Simulation summary

Formula, Symmetry, Case, Theory, Remark, Result
TiAlN₂, I4₁/amd, "chlorine at an interstitial site, another low site, Cl takes a site of N and pushes that atom out, Cl next to 3 Al and 3 Ti and 5 N, host N displaced off the lattice sites, 0.10 Å from the nearest ideal N site", r²SCAN, -, Bader charge on Cl -1.02 e; chlorine atomic volume V from Bader partitioning 15.7 Å3
"surface reaction SiI₃CH₃* → CH₃* + SiI₃* on C54 TiSi₂(131) (Si/Ti termination, a < b < c setting)", -, -, harmonic transition-state theory on rev-vdW-DF2, "this method missed its lab check on barriers; it probably has a faster way to split; only an estimate, as no saddle converged", log10 of the reverse reaction rate per site in s⁻¹ at unit coverages and 300 °C 7.1; base-10 logarithm of the reactive sticking coefficient at 300 °C 0.0
"one V atom on a free-standing 1H-MoSe₂ sheet with a MoSe3 vacancy complex cut from the top side, three Se neighbours of the missing Mo being absent", -, where it lands from below, r2SCAN+rVV10, this method missed its lab check, atom height above the monolayer mid-plane -0.47 Å
"copper thermal ALD on Cu(111), metal precursor [CuCl]3, co-reactant Si₂H₆", -, "doses: 10 Pa for 2 s then 100 Pa for 10 s, with 5 s purges", a mean-field microkinetic model on RPBE//rev-vdW-DF2 (worse than guessing on published processes), "this model missed its lab check; growth may be false or begin too cold, as the functionals may put it too far downhill; some by-products' volatility is assumed; self-limited growth, with solid Cu15Si4 favoured", net Cu growth per cycle at 100 °C 5.7 atoms/nm²
Bi/Mg(0001) (single adatom), -, -, RPBE, the same calculation in r2SCAN+rVV10 missed its lab check on barriers, activation energy for adatom hopping along the easiest direction 0.080 eV
an O vacancy in amorphous In-Si oxide (In:Si = 14:1), -, mean over 19 sites with 4 In around the O site, HSE06, a learned potential made the glass; not checked against measurements, "lowest single-step vacancy migration energy, charge state +2 0.59 eV"
an N dangling bond (backed by three Ga) with Se in place of the N near the interface of Si3N4 on the polar faces of GaN, -, "1.1 Å into the GaN from interface 2, the N face, (000-1), of GaN against Si3N4", HISS, one site in one model; a metastable level in HSE06; the carrier is trapped on other atoms nearby; the same calculation in HSE06 missed its lab check, energy of the +1/0 transition level relative to the valence-band edge of GaN 1.75 eV
reaction [Fe(H₂O)₆]³⁺ + C₅H₁₀NO₂S⁻ ⇌ [Fe(C₅H₁₁NO₂S)(OH)(H₂O)₄]²⁺ + H₂O in aqueous solution, -, "ligand, in any protonation state: L-methioninate", LC-ωPBE-D3(BJ)/SMD//B3LYP-D4 with no outer waters, the same calculation in ωB97M-V/SMD missed its lab check; the method's mean absolute error on like measurements is 10.4 log units, lg K for complex formation at 25 °C 24.7